We ran transition-state theory on rev-vdW-DF2//r2SCAN+rVV10 on the reaction AlCl3 → AlCl2* + Cl* (dissociative adsorption) on pristine Rh(111) surface (0.99 nm² surface cell) (remark: r2SCAN+rVV10 missed its lab check on barriers; its electronic state is in doubt; r2SCAN+rVV10's magnetism here may be an artefact) and found that its lg(k/s⁻¹), adsorbed state → TS, at 100 °C is 11.3, its lg(k/s⁻¹), adsorbed state → TS, at 200 °C is 11.5, its lg(k/s⁻¹), adsorbed state → TS, at 300 °C is 11.7 and its lg(k/s⁻¹), adsorbed state → TS, at 400 °C is 11.8.
We ran transition-state theory on rev-vdW-DF2//r2SCAN+rVV10 on the etch step (*O)3SiF + H2O(g) + H2O(g) → (*O)2SiF(OH) + *OH + H2O(g) (H2O breaking the Si-O back bond, with a second H2O as the proton's relay) on α-cristobalite SiO2(101) surface with 4.9 single silanols/nm² (1.63 nm² surface cell) (remark: r2SCAN+rVV10 missed its lab check on barriers; the products lie above the transition state) and found that its log₁₀[k(25 °C)/s⁻¹] for reaction from the adsorbed complex is -10.4, its log₁₀[k(250 °C)/s⁻¹] for reaction from the adsorbed complex is -1.4 and its log₁₀[k(600 °C)/s⁻¹] for reaction from the adsorbed complex is 3.4.
We ran transition-state theory on r2SCAN+rVV10 on the etch step (*Si)(*SiH)2SiF + HF(g) + HF(g) → (*Si)(*SiH)SiF2 + *SiH2 + HF(g) (HF breaking the Si-Si chain bond, with a second HF as the proton's relay) on Si(110) with a single hydrogen atom chemisorbed on each first-layer silicon atom (1.25 nm² surface cell) (remark: this method missed its lab check on barriers; a lower path may exist) and found that its log₁₀[k(25 °C)/s⁻¹] for reaction from the adsorbed complex is -19.7, its log₁₀[k(250 °C)/s⁻¹] for reaction from the adsorbed complex is -6.4 and its log₁₀[k(600 °C)/s⁻¹] for reaction from the adsorbed complex is 0.6.
When the reaction Ge (second layer) + Si (top layer) → Ge (top layer) + Si (second layer) (direct exchange between the top two layers; the two bonded atoms swap places directly, with no adatom or vacancy to help) on biaxially strained H-covered Si(001)-(2×1), ε = −3.0% (2.22 nm² surface cell) is calculated with transition-state theory on rev-vdW-DF2//r2SCAN+rVV10 (remark: not checked against measurements), the lg(k/s⁻¹) at 400 °C is -8.0, the lg(k/s⁻¹) at 600 °C is -2.9, the lg(k/s⁻¹) at 800 °C is 0.3 and the lg(k/s⁻¹) at 1000 °C is 2.5.
When the reaction Si-H* + Si2Cl6 → Si-Si(SiCl3)Cl2* + HCl (ligand exchange on a hydrogen-ended surface; SiCl3 = trichlorosilyl) on 4H-SiC(0001), with one H on each top Si atom (0.98 nm² supercell) is calculated with transition-state theory on rev-vdW-DF2//r2SCAN+rVV10 (remark: not checked against measurements; on the hexagonally stacked one of this polytype's two terraces), the log10(kf/s⁻¹) at 300 °C starting from the adsorbed pre-reaction complex is -14.7 and the log10(kf/s⁻¹) at 400 °C starting from the adsorbed pre-reaction complex is -10.6.
When the reaction H* + H* → H2(g) (recombinative desorption) at the two atoms of one dimer (Ge-H and Ge-H) on otherwise clean Ge(001)-2×1, strained by −1.5% in its plane (2.48 nm² cell) is calculated with transition-state theory on HSE06-D3(BJ)//r2SCAN+rVV10 (remark: r2SCAN+rVV10 missed its lab check on barriers; a higher saddle may lie on the way; other bonds change too; the surface rearranged as it relaxed), the lg(k/s⁻¹) at 300 °C is -3.1, the lg(k/s⁻¹) at 400 °C is -0.6 and the lg(k/s⁻¹) at 500 °C is 1.3.
We ran transition-state theory on HSE06-D3(BJ)//r2SCAN+rVV10 on the reaction H* + H* → H2(g) (recombinative desorption) at two neighbouring top atoms (C-H and C-H) on H-covered diamond(111) (0.88 nm² supercell) (remark: r2SCAN+rVV10 missed its lab check on barriers; a spin crossing wasn't calculated) and found that its log₁₀[k(700 °C)/s⁻¹] for the barrier-crossing step is -7.4, its log₁₀[k(900 °C)/s⁻¹] for the barrier-crossing step is -3.6 and its log₁₀[k(1100 °C)/s⁻¹] for the barrier-crossing step is -0.8.
When the reaction SiHCl3(g) → SiHCl2* + Cl* (dissociative adsorption) at the two atoms of one dimer (bare Si and bare Si) on H-covered silicon (001) surface with 2×1 periodicity, apart from the reaction site, containing one subsurface P atom just under the reaction site (2.36 nm² surface cell) is calculated with transition-state theory on HSE06-D3(BJ)//r2SCAN+rVV10 (remark: r2SCAN+rVV10 missed its lab check on barriers), the lg(k/s⁻¹), adsorbed state → TS, at 800 °C is 10.1 and the lg(k/s⁻¹), adsorbed state → TS, at 1000 °C is 10.3.
We ran transition-state theory on r2SCAN+rVV10 on the reaction O-GaMe2* + H2O → O-GaMe(OH)* + CH4 (co-reactant's ligand exchange; following O-H* + GaMe3 → O-GaMe2* + CH4; the grafted Ga is bonded to one O and one OH of the surface) on hydroxylated rutile SnO2(110), with 4.7 terminal OH and 4.7 bridging OH per nm² (1.29 nm² cell) (remark: this method missed its lab check on barriers; sensitive to the slab's thickness) and found that its lg(k/s⁻¹), adsorbed state → TS, at 300 °C is 3.1 and its lg(k/s⁻¹), adsorbed state → TS, at 400 °C is 4.7.
When the ligand transfer F* + NbCl5 → Cl* + NbFCl4, which hands Cl to a top Ga atom (originally bonded to 3 F and 2 O) on fluorinated β-Ga2O3(010), with 11.6 F per nm² (1.37 nm² cell) is calculated with transition-state theory on ωB97M-V//r2SCAN+rVV10 (remark: r2SCAN+rVV10 missed its lab check on barriers; a higher saddle may lie on the way; a lower path may exist; the products lie above the transition state; the surface is metastable, as it has a lower form), the log10 of the rate coefficient in s⁻¹ for crossing the activation barrier from the adsorbed state, 150 °C is 6.7, the log10 of the rate coefficient in s⁻¹ for crossing the activation barrier from the adsorbed state, 250 °C is 7.7 and the log10 of the rate coefficient in s⁻¹ for crossing the activation barrier from the adsorbed state, 350 °C is 8.5.